Crystal & Symmetry & System & Method & Remark & Result \\
\hline
S-adsorbed W(110) (θ = 14.2 S/nm², initially adsorbate-free surface) & - & cell area 0.85 nm² & rev-vdW-DF2//r2SCAN+rVV10 & a rebuilt layer, which a real surface needn't reach; r2SCAN+rVV10 missed its lab check on level shifts & work function Φ 6.37 eV; change in work function from the unmodified surface 1.37 eV \\
CHC* on Ir(100) & - & A = 1.19 nm² & rev-vdW-DF2 & - & Φ at 0.8 adsorbates per nm² 5.56 eV; q$_{Bader}$ per adsorbate (average, 0.8 nm⁻²) -0.43 e; Φ at 3.4 adsorbates per nm² 4.90 eV; q$_{Bader}$ per adsorbate (average, 3.4 nm⁻²) -0.45 e; Φ at 5.0 adsorbates per nm² 4.41 eV; q$_{Bader}$ per adsorbate (average, 5.0 nm⁻²) -0.45 e \\
Cl-adsorbed Au(100) (θ = 17.8 Cl/nm², initially adsorbate-free surface) & - & cell area 1.34 nm² & RPBE//r2SCAN+rVV10 & a lower structure may exist; a rebuilt layer, which a real surface needn't reach; r2SCAN+rVV10 missed its lab check on level shifts & work function Φ 6.76 eV; change in work function from the unmodified surface 1.91 eV \\
a rearranged form of bare C54-TiSi2(001), after adsorbing 11.5 I per nm² & - & 1.57 nm² cell & rev-vdW-DF2//r2SCAN+rVV10 & a rebuilt layer, which a real surface needn't reach & work function Φ 5.29 eV; change in work function from the unmodified surface 0.70 eV \\
tetragonal TaP & #109 & self-supporting film (orientation (001), thickness 0.57 nm), 4 atomic layers thick, inequivalent surfaces, Ta-terminated top covered by an ordered chlorine overlayer at 9 atoms nm⁻² & PBEsol on rescaled r2SCAN geometries & this method missed its lab check on elements' work functions & WF (avg. of top and bottom faces) 5.15 eV \\
CO adsorbed on Al/Ru-terminated RuAl(110) & - & A = 1.01 nm² & rev-vdW-DF2 & - & Φ at 11.8 adsorbates per nm² 6.35 eV; q$_{Bader}$ per adsorbate (average, 11.8 nm⁻²) -0.28 e; Φ at 12.8 adsorbates per nm² 6.30 eV; q$_{Bader}$ per adsorbate (average, 12.8 nm⁻²) -0.31 e \\
hexagonal VSi$_2$ & #180 & unsupported nanowire of diameter 0.97 nm with its axis along [2-1-10], made, 27 atoms per unit cell, composition V$_9$Si$_{18}$ & PBEsol on rescaled r2SCAN geometries & this method missed its lab check on elements' work functions; partly reconstructed from the ideal cut & work function 4.51 eV \\
adlayer of Me-amd on Al/Cu-terminated η2-CuAl(001) (axes b < c < a) & - & 1.23 nm² cell, Me-amd: N,N'-dimethylacetamidinate & rev-vdW-DF2 & - & Φ at 3.2 adsorbates per nm² 2.00 eV; q$_{Bader}$ per adsorbate (average, 3.2 nm⁻²) -0.99 e; Φ at 4.1 adsorbates per nm² 2.23 eV; q$_{Bader}$ per adsorbate (average, 4.1 nm⁻²) -0.95 e \\
OH overlayer on Al-terminated D023-ZrAl$_3$(110) & - & A = 1.47 nm² & rev-vdW-DF2 & the surface itself rearranges; at best metastable in rev-vdW-DF2; may be far too high, as forms that rebuild the surface were set aside & Φ at 19.0 adsorbates per nm² 2.33 eV; q$_{Bader}$ per adsorbate (average, 19.0 nm⁻²) -0.90 e \\
initially clean NiSi(010) (Pnma setting, b the shortest axis) after adsorption of 14.2 Br/nm² & - & cell area 1.13 nm² & r2SCAN+rVV10 & a rebuilt layer, which a real surface needn't reach; the starting surface has a lower form & work function Φ 4.65 eV; change in work function from the unmodified surface -0.13 eV \\
cubic Al$_2$Sc & #227 & unsupported nanowire of diameter 0.62 nm with its axis along [110], made, 9 atoms per unit cell, composition Al$_6$Sc$_3$ & r2SCAN & this method missed its lab check on elements' work functions; magnetic here, unlike the bulk, perhaps spuriously; counted from a Fermi level inside its gap & work function 3.52 eV \\
I-adsorbed Rh(111) (θ = 12.1 I/nm², initially adsorbate-free surface) & - & cell area 0.75 nm² & rev-vdW-DF2//r2SCAN+rVV10 & a rebuilt layer, which a real surface needn't reach; r2SCAN+rVV10 missed its lab check on level shifts; r2SCAN+rVV10's magnetism here may be an artefact & work function Φ 5.95 eV; change in work function from the unmodified surface 0.51 eV \\
cubic ScAl & #221 & self-supporting film (orientation (110), thickness 0.48 nm), 2-atomic-layer-thick film & r2SCAN & this method missed its lab check on elements' work functions & work function 3.33 eV \\
cubic PtAl$_2$ & #225 & self-supporting film (orientation (110), thickness 2.92 nm), 14-atomic-layer-thick film & r2SCAN & this method missed its lab check on elements' work functions & work function 4.59 eV \\